At the r2SCAN meta-GGA level, a (010) film of La2YRhPd2Sn3 (t_film ≈ 13 Å, surface ∥ parent {10-10}_hex, Lu replacing the outermost La) shows an electronic density of states near the Fermi level (within about 0.2 eV) of 0.527 states/eV per atom.

According to HISS+SOC, the (110) AuNiSb surface (F-43m, #216) (t_film = 6.4 Å) (remark: doubtful) has an electronic density of states near the Fermi level (within about 0.2 eV) of 0.407 states/eV per atom.

According to r2SCAN meta-GGA, a (0001) film of Mg4PdAu2 (about 15 Å thick (on the ordered crystal's own axes)) has an electronic density of states near the Fermi level (within about 0.2 eV) of 0.354 states/eV per atom.

According to r2SCAN+SOC, the (001) LaIr4Ge6 surface (I-42m, #121) (t_film = 4.5 Å) has an electronic density of states near the Fermi level (within about 0.2 eV) of 0.480 states/eV per atom.

At the HSE12s level, the (10-11) Cu4Al surface (P-3m1, #164) (t_film = 9.0 Å) shows an electronic density of states near the Fermi level (within about 0.2 eV) of 0.270 states/eV per atom.

According to r2SCAN+D4, the (0001) Cu3Si surface (P6_3/mmc, #194) (t_film = 4.1 Å) (remark: doubtful) has an electronic density of states near the Fermi level (within about 0.2 eV) of 0.424 states/eV per atom.

At the r2SCAN meta-GGA level, the (101) surface of Mg4La3 (I4/mmm) (10.3 Å film) shows an electronic density of states near the Fermi level (within about 0.2 eV) of 1.028 states/eV per atom.

At the DFT-LDA level, the (001) surface of MgAgF4 (P21/c) (8.1 Å film) shows an electronic density of states near the Fermi level (within about 0.2 eV) of 0.717 states/eV per atom.

At the HSE06 hybrid DFT level, Ta2W3Mo2 (R-3m, #166) shows an electronic density of states near the Fermi level (within about 0.2 eV) of 0.327 states/eV per atom.

At the DFT (PBEsol) level, the (100) Sc4Ge2O surface (I4/mmm, #139) (t_film = 8.3 Å) shows an electronic density of states near the Fermi level (within about 0.2 eV) of 1.036 states/eV per atom.

According to r2SCAN meta-GGA, the (001) KRuO4 surface (I4_1/a, #88) (t_film = 12.6 Å) has an electronic density of states near the Fermi level (within about 0.2 eV) of 0.439 states/eV per atom, a spin polarization ratio near the Fermi energy of 99.65 % and a maximum spin magnetic moment on a single atom of 0.456 μ_B.

At the mBEEF level, the (100) Sr2Cu surface (I4/mmm, #139) (t_film = 9.5 Å) shows an electronic density of states near the Fermi level (within about 0.2 eV) of 0.938 states/eV per atom.

At the HSE06 hybrid DFT level, the (010) surface of Ba4AuAg2 (C2/m) (12.0 Å film) shows an electronic density of states near the Fermi level (within about 0.2 eV) of 0.702 states/eV per atom.

At the HSE06 hybrid DFT level, the (11-20) Y2Ni2Te surface (P-6m2, #187) (t_film = 8.0 Å) shows an electronic density of states near the Fermi level (within about 0.2 eV) of 0.415 states/eV per atom.

At the optB88-vdW level, Mn (Cmcm, #63) shows an electronic density of states near the Fermi level (within about 0.2 eV) of 1.261 states/eV per atom.

According to DFT (PBEsol), the (100) EuTiO3Cl surface (C2/m, #12) (t_film = 9.3 Å) has an electronic density of states near the Fermi level (within about 0.2 eV) of 1.026 states/eV per atom, a spin polarization ratio near the Fermi energy of 100 % and a maximum spin magnetic moment on a single atom of 6.035 μ_B.

According to HLE17, the (110) CuSnSb2 surface (I-42d, #122) (t_film = 4.3 Å) (remark: doubtful) has an electronic density of states near the Fermi level (within about 0.2 eV) of 0.730 states/eV per atom.

According to BEEF-vdW, Ta3W2C5 (Immm) has an electronic density of states near the Fermi level (within about 0.2 eV) of 0.375 states/eV per atom.

At the BEEF-vdW level, the (110) Hf4CuZn3 surface (P4/mmm, #123) (t_film = 9.1 Å) shows an electronic density of states near the Fermi level (within about 0.2 eV) of 1.045 states/eV per atom.

According to HSE06 hybrid DFT, the (100) V5Ge surface (Cmmm, #65) (t_film = 6.2 Å) has an electronic density of states near the Fermi level (within about 0.2 eV) of 0.647 states/eV per atom.

At the HSE06 hybrid DFT level, the (0001) surface of Mg2In7 (P-31m) (14.6 Å film) (remark: doubtful: the k-mesh, or the interpolation on it, may be too coarse) shows an electronic density of states near the Fermi level (within about 0.2 eV) of 0.369 states/eV per atom.

At the optPBE-vdW level, the (001) surface of Sc4FeTe (C2/c) (7.6 Å film) shows an electronic density of states near the Fermi level (within about 0.2 eV) of 1.099 states/eV per atom.

According to PBEsol+SOC, Ir4CoAl5 (P4/mmm, #123) has an electronic density of states near the Fermi level (within about 0.2 eV) of 0.240 states/eV per atom, a maximum spin magnetic moment on a single atom of 0.174 μ_B and a largest single-atom μ_orb (magnitude) of 0.009 μ_B.

At the HSE06 hybrid DFT level, TiNi2Al5 (I4/mmm, #139) shows an electronic density of states near the Fermi level (within about 0.2 eV) of 0.220 states/eV per atom.